Computed values

Task: estimate the r2SCAN+rVV10 result for the reaction [C6H5S]* + HfCp(NMe2)3 → NMe2* + [C6H5S]Hf(C5H5)(NMe2)2 (HfCp(NMe2)3 = (cyclopentadienyl)tris(dimethylamido)hafnium) at a full inhibitor layer of benzenethiol (bound by PhSH + OH* → C6H5S* + H2O; 4.2 per nm²) on amorphous HfO2 surface with an OH density of 6.7 nm⁻² (cell footprint 1.19 nm²) (remark: not checked against measurements; a higher saddle may lie on the way; from a constrained structure, not a true saddle; one patch of a glass that a learned potential made).
Answer: apparent barrier (transition state vs. separated reactants) 2.58 eV and E_TS − E_IS, with the adsorbed state as initial state (IS) 3.41 eV

Task: estimate the rev-vdW-DF2 on r2SCAN+rVV10 geometries result for the reaction Si-H + H2O → Si-OH + H2 of one molecule with one Si-H bond in hydrogenated amorphous silicon, with 10% H (modelled as H12Si108) (at one 1.49 Å bond picked as typical, with the attacked Si bonded to H at 1.49, H at 1.49, Si at 2.34 and Si at 2.36 Å, and the leaving H to 1 Si) (remark: barely checked against measurements; a learned potential made the glass; some cells of the glass have a lower form; probably about 0.2 eV too low, to judge by coupled cluster on molecules).
Answer: saddle-point energy (isolated molecule + pristine glass taken as zero) 1.47 eV

Q: What does r2SCAN+rVV10 give for the reaction O-H* + RuCp2 → O-Ru(C5H5)* + CpH (RuCp2 = bis(cyclopentadienyl)ruthenium) at a full inhibitor layer of bis(dimethylamino)dimethylsilane (bound by SiMe2(NMe2)2 + H* → SiC4H12N* + C2H7N; 0.7 per nm²) on methylated amorphous SiO2 (a model of SiOCH), with 2.8 Si-CH3 and 1.4 OH per nm² (1.45 nm² cell) (remark: not checked against measurements; one patch of a glass that a learned potential made; the slab may have a lower form)?
A: The apparent barrier (transition state vs. separated reactants) is 1.90 eV, the E_TS − E_IS, with the adsorbed state as initial state (IS) is 2.52 eV, the ΔE‡ shift of the TS level by the inhibitor (inhibited − uninhibited, best site on each) is 0.55 eV, the final-state energy with products adsorbed, relative to reactants at infinite separation is 1.05 eV and the overall energy change of reaction from isolated reactants to isolated products is 2.62 eV.

Q: What does PBE0-D3(BJ) on r2SCAN+rVV10 geometries give for the reaction Si-Si + HF → Si-F + H-Si of one molecule with one Si-Si bond in hydrogenated silicon-rich silicon nitride (SRN, a-SiN:H, H atomic fraction 13%) represented by Si52N56H16 (one typical site, d(Si–Si) = 2.34 Å, attacked Si bound to 3 N + 1 Si, leaving Si to 3 N + 1 Si, ∠(attacked–leaving–neighbor) = 94°, 101°, 129°) (remark: barely checked against measurements; the glass is a bond-switching model; other bonds change too; probably about 0.2 eV too low, to judge by coupled cluster on molecules; the highest of 2 saddles)?
A: The saddle-point energy (isolated molecule + pristine glass taken as zero) is 1.83 eV and the E_a (from the molecule's lowest state next to the bond) is 2.08 eV.

Q: What does r2SCAN+rVV10 give for the reaction Si-N + H2O → Si-OH + H-N of one molecule with one Si-N bond in Hf2Si2O5N2 in the amorphous state (attack on Si bonded to 3 O and 1 N, at one 1.69 Å bond chosen for a low-energy TS, the leaving N linked to 1 Si and 3 Hf with angles of 95°, 97° and 138° to that bond) (remark: barely checked against measurements; a learned potential made the glass; other bonds change too; probably about 0.2 eV too low, to judge by coupled cluster on molecules; the search is unsure in glasses with a metal; the attacked bond doesn't fully break)?
A: The saddle-point energy (isolated molecule + pristine glass taken as zero) is 0.03 eV.

Task: estimate the r2SCAN+rVV10 result for the reaction [C6H13S]* + MoCl5 → Cl* + [C6H13S]MoCl4 at a full inhibitor layer of hexanethiol (bound by HexSH + OH* → C6H13S* + H2O; 4.5 per nm²) on amorphous Al2O3 surface with an OH density of 7.2 nm⁻² (cell footprint 1.11 nm²) (remark: not checked against measurements; from a constrained structure, not a true saddle; one patch of a glass that a learned potential made; the slab has a lower form; the top may be a constrained point on the way into the layer).
Answer: apparent barrier (transition state vs. separated reactants) 0.16 eV

Task: estimate the r2SCAN+rVV10 result for the reaction [C6H4N3]H* + Hf(NMe2)4 → [C6H4N3]Hf(NMe2)3* + HNMe2 (Hf(NMe2)4 = tetrakis(dimethylamido)hafnium) at a full inhibitor layer of benzotriazole (bound by benzotriazole → C6H5N3*; 1.9 per nm²) on bare Ru(0001) (1.57 nm² cell) (remark: not checked against measurements; a higher saddle may lie on the way).
Answer: apparent barrier (transition state vs. separated reactants) -0.93 eV and E_TS − E_IS, with the adsorbed state as initial state (IS) 0.47 eV

Task: estimate the rev-vdW-DF2//r2SCAN+rVV10 result for the reaction N-H* + Ru(tmm)(CO)3 → N-Ru(CO)3(tmm·H)* (Ru(tmm)(CO)3 = tricarbonyl(trimethylenemethane)ruthenium) at a full inhibitor layer of benzenethiol (bound by PhSH + NH2* → C6H5S* + NH3; 3.4 per nm²), less one molecule per cell, on amorphous Si3N4 with 4.3 NH2 and 4.3 NH per 100 Å² of surface (cell footprint 1.16 nm²) (remark: not checked against measurements; its edge-sharing tetrahedra may be unusually reactive; one patch of a glass that a learned potential made; the slab has a lower form).
Answer: apparent barrier (transition state vs. separated reactants) 1.02 eV, E_TS − E_IS, with the adsorbed state as initial state (IS) 1.48 eV, ΔE‡ shift of the TS level by the inhibitor (inhibited − uninhibited, best site on each) 0.63 eV and final-state energy with products adsorbed, relative to reactants at infinite separation 0.32 eV

Task: estimate the optB88-vdW//r2SCAN+rVV10 result for the reaction [C4H9O3P]H* + MoO2Cl2 → [C4H9O3P]MoOCl2(OH)* at a full inhibitor layer of butylphosphonic acid (bound by BuPO3H2 → PC4H10O3* + ½ H2; 5.6 per nm²) on bare TiN(100) (1.78 nm² cell) (remark: not checked against measurements; a higher saddle may lie on the way).
Answer: apparent barrier (transition state vs. separated reactants) 2.09 eV and E_TS − E_IS, with the adsorbed state as initial state (IS) 2.66 eV

Task: estimate the r2SCAN+rVV10 result for the reaction MoOCl4 → MoOCl3* + Cl* at a full inhibitor layer of acetic acid (bound by AcOH → C2H3O2* + ½ H2; 7.4 per nm²) on bare W(110) (1.48 nm² cell) (remark: not checked against measurements; the inhibitors move aside, over an unknown barrier; the top may be a constrained point on the way into the layer).
Answer: apparent barrier (transition state vs. separated reactants) 0.27 eV

Q: What does PBE0-D3(BJ) on r2SCAN+rVV10 geometries give for the reaction Ge-S + HF → Ge-F + H-S of one molecule with one Ge-S bond in GeS2 in the amorphous state (attack on the Ge of an GeS2 unit at one 2.35 Å bond chosen for a low saddle point, leaving S shared by 2 Ge with a bridging angle of 83°) (remark: barely checked against measurements; a learned potential made the glass; probably about 0.2 eV too low, to judge by coupled cluster on molecules; the attacked bond doesn't fully break)?
A: The saddle-point energy (isolated molecule + pristine glass taken as zero) is 0.19 eV and the E_a (from the molecule's lowest state next to the bond) is 0.40 eV.

Q: What does rev-vdW-DF2 on r2SCAN+rVV10 geometries give for the reaction Si-O + H2O → Si-OH + H-O of one molecule with one Si-O bond in Si2N2O in the amorphous state (a single 1.63 Å bond, picked for its low TS energy, between the attacked Si (bound to 3 O, 1 N) and the leaving O (bound to 2 Si, bond angle 122°)) (remark: barely checked against measurements; a learned potential made the glass; probably about 0.2 eV too low, to judge by coupled cluster on molecules; the attacked bond doesn't fully break)?
A: The saddle-point energy (isolated molecule + pristine glass taken as zero) is 0.13 eV and the E_a (from the molecule's lowest state next to the bond) is 0.72 eV.